First-principles data

Within LAK ΔSCF on r2SCAN geometries, an O atom (neighbours In at 2.10 Å (which has 6 O), In at 2.11 Å (6 O), Zn at 2.20 Å (4 O), Zn at 2.22 Å (4 O); 2.58 Å from the defect) at interstitial H (charge -1; as H on metal; nearest metals Zn at 1.7 Å, Zn at 1.8 Å, Zn at 1.9 Å, In at 3.3 Å and In at 3.3 Å) in a-InGaZnO (In:Ga:Zn = 5:1:3) (remark: not checked against measurements; a learned potential made the glass; usually not the lowest form at this charge; without the cell's charged background, about 0.2 eV higher per unit of positive charge) is found to have an O 1s binding energy relative to the average for oxygen in the defect-free film of -0.77 eV.

Within r2SCAN-D4//ωB97X-D3(BJ), the gas-phase silylation MoF5 + SiH4 → Mo(SiH3)F4 + HF (remark: not checked against measurements) is found to have a molar reaction enthalpy Δ_rH at T = 298 K of 80.8 kJ mol⁻¹.

The reaction O-H* + HfCp(NMe2)3 → O-Hf(C5H5)(NMe2)2* + HNMe2 (HfCp(NMe2)3 = (cyclopentadienyl)tris(dimethylamido)hafnium) at a full inhibitor layer of methanethiol (bound by MeSH + OH* → CH3S* + H2O; 3.3 per nm²), less one molecule per cell, on amorphous HfO2 with 6.7 OH per nm² (1.19 nm² cell, gas at 10 Pa) was studied in transition-state theory on ωB97M-V//r2SCAN+rVV10 (remark: not checked against measurements; a spectator ligand has slipped on or left its metal; one patch of a glass that a learned potential made; with estimated vibrations), where its log10(net TOF / s⁻¹) at 150 °C, without competing reactions equals 4.1, its log10(net TOF / s⁻¹) at 250 °C, without competing reactions equals 3.8 and its log10(net TOF / s⁻¹) at 350 °C, without competing reactions equals 2.6.

Within r²SCAN, a Zn atom (bonded to 3 O; 3.43 Å from the defect) at interstitial H (charge -1; as H on metal; nearest metals In at 1.7 Å, Zn at 3.0 Å, Ga at 3.2 Å, Zn at 3.4 Å and Zn at 3.5 Å) in InGaZnO4 (amorphous, quench rate = 270 K/ps) (remark: such values missed their lab check; a learned potential made the glass; usually not the lowest form at this charge) is found to have a ⁶⁷Zn quadrupolar coupling constant C_Q of 48.5 MHz and a η (EFG) of 0.49.

Within ωB97X-D3(BJ), gaseous Ti(N(CH3)2)F3 is found to have a μ of 3.74 D.

Within HSE06, N replacing O in the TaN(001) / a-Al2O3 / TaN(001) stack with 4.8 O atoms per nm² in excess (8.8 Å from the electrode's outer plane at interface 1, in the amorphous Al2O3, at a site bonded to 3 Al, 8.0×10¹³ per cm²) (remark: one site in one model; a lone defect's would differ; not checked against measurements) is found to have a formation energy with E_F at the electrode Fermi level, relative to N2 and O2 molecules of 4.29 eV.

In on Si's site next to interstitial C in diamond cubic Si (Fd-3m) (charge -1, Cs symmetry, local vibrational mode: the highest of 3) was studied in RPBE at r2SCAN's lattice, where its harmonic vibrational frequency (64-site supercell, single k-point) equals 1087 1/cm.

Ca/Ge co-substituted wurtzite AlN with cation-site fractions of 8.33% Ca and 8.33% Ge (stress-free, one quasi-random Al40Ca4Ge4N48 cell) was studied in PBEsol, where its stiffened longitudinal acoustic velocity along c equals 9.76 km s⁻¹.

Nb2Se (No. 12) (r2SCAN structure, axes b < c < a) was studied in PBEsol, where its mean Fermi velocity v_F equals 3.02 ×10⁵ m/s.

Within r2SCAN+rVV10, atomic O adsorbed on bare RuO2(110) (coverage 0.85 per nm²) (remark: may include a change of the slab's magnetic state; the slab's magnetism is unchecked; the slab's magnetism is probably much exaggerated) is found to have an E_def,surf of 0.67 eV, an interaction energy between the distorted adsorbate and distorted surface of -4.55 eV, a dispersion component of the adsorption energy from the nonlocal correlation functional of -0.11 eV, a ZPE change on adsorption of 0.08 eV and a largest harmonic wavenumber of the adsorbed species of 872 1/cm.

pyrite-type RhTe2 (r2SCAN structure) was studied in HSE06 + Boltzmann transport with a constant relaxation time (remark: the same calculation in r2SCAN missed its lab check on Hall coefficients for a constant mean free path), where its ordinary low-field Hall coefficient R_H at 295 K (negative for electrons) equals -3.01 ×10⁻¹⁰ m³/C.

the polar Pca2₁ phase of ZrO2 with 6.25 cat.% Zn and compensating vacancies on 3.12% of O sites (stress-free, one quasi-random Zr30Zn2O62 cell, single domain, axis 1 the long one and 3 along the polarization as counted from fluorite) was studied in LDA (remark: not checked against measurements), where its piezoelectric constant e33 equals -1.03 C/m², its piezoelectric constant e31 equals 0.21 C/m², its piezoelectric constant e32 equals -1.25 C/m², its piezoelectric constant e15 equals 0.14 C/m² and its piezoelectric constant e24 equals 0.97 C/m².

Within r2SCAN-D4//rev-vdW-DF2, solid C12H27B (SMILES CC(C)(C)B(C(C)(C)C)C(C)(C)C) (molecular crystal, space group P63) (remark: the same calculation in rev-vdW-DF2 missed its lab check on differences between like compounds) is found to have an energy of sublimation in the static-lattice approximation of 67.5 kJ mol⁻¹, an enthalpy change on sublimation at 298 K of 64.4 kJ mol⁻¹ and a D4 dispersion contribution to the static sublimation energy of 49.4 kJ mol⁻¹.

Ta adatom on a free-standing 1T-TiS2 monolayer containing a single top-layer S vacancy was studied in r2SCAN+rVV10 (remark: this method missed its lab check; the atom pulls one of the sheet's from its place), where its depth of the deepest binding site below the free-atom energy (positive if bound) equals 6.94 eV, its transition-state energy for penetration relative to the free atom equals -5.17 eV, its E_f at the lowest-energy site (μ_Ta = bulk Ta) equals 1.37 eV, its transition-state energy for passing through the sheet, relative to bulk Ta equals 3.14 eV, its energy of the lowest-energy site referenced to the adatom on the pristine sheet equals -0.43 eV and its ΔE_TS for passing through the sheet (ref. adatom on pristine sheet) equals 1.34 eV.

Within HSE06-D3(BJ) on r2SCAN+rVV10 geometries, one argon atom on suspended defect-free monolayer 1H-MoS2 (at the transition state for passing through) is found to have a computed gap between the highest occupied and lowest unoccupied states at Γ for a sheet supercell of 81 atoms of 1.04 eV.

SiMe(OMe)3 adsorbed on bare Cu(111) (coverage 1.14 per nm², intact) was studied in rev-vdW-DF2, where its shortest interfacial O-Cu bond, adsorbate O to substrate Cu equals 2.36 angstrom.